r2SCAN meta-GGA gives Pd15CuBi4 (P4/mmm, no. 123) a density of states at the Fermi energy of 0.34 per eV per atom.
r2SCAN meta-GGA gives Ni3Ge (Fm-3m, no. 225) a density of states at the Fermi energy of 0.66 per eV per atom.
r2SCAN meta-GGA predicts that Y12Pd5In (Immm, no. 71) has a density of states at the Fermi energy of 0.79 per eV per atom.
r2SCAN meta-GGA gives Ti4FeSi (P4/mcc, no. 124) a density of states at the Fermi energy of 0.65 per eV per atom.
r2SCAN meta-GGA gives LaPtCu (P-6m2, no. 187) a density of states at the Fermi energy of 0.57 per eV per atom.
r2SCAN meta-GGA predicts that La2Pd4InP3 (P-4m2, no. 115) has a density of states at the Fermi energy of 0.30 per eV per atom.
r2SCAN meta-GGA gives UIrSi3 (I4mm, no. 107) a density of states at the Fermi energy of 0.36 per eV per atom.
r2SCAN meta-GGA predicts that ZrMn3Rh4 (Im-3m, no. 229) has a density of states at the Fermi energy of 0.45 per eV per atom.
r2SCAN meta-GGA gives Ni5CuAl6 (Cmmm) a density of states at the Fermi energy of 0.33 per eV per atom.
r²SCAN+rVV10 predicts that Sr8P5Te (I-4, no. 82) has a density of states at the Fermi energy of 0.58 per eV per atom.
r2SCAN meta-GGA gives ScRuZn4 (F-43m, no. 216) a density of states at the Fermi energy of 0.60 per eV per atom.
r2SCAN meta-GGA gives HfTaNb2C4 (P2/m, no. 10) a density of states at the Fermi energy of 0.33 per eV per atom.
r2SCAN meta-GGA gives Ca3Au8Sb3 (C2/m, no. 12) a density of states at the Fermi energy of 0.28 per eV per atom.
r2SCAN meta-GGA gives VMo6 (R-3m, no. 166) a density of states at the Fermi energy of 0.50 per eV per atom.
r²SCAN+rVV10 gives BaEuCu2Sb2 (P-3m1, no. 164) a density of states at the Fermi energy of 0.18 per eV per atom.
r2SCAN meta-GGA gives La4Re6O19 (I23, no. 197) a density of states at the Fermi energy of 0.086 per eV per atom.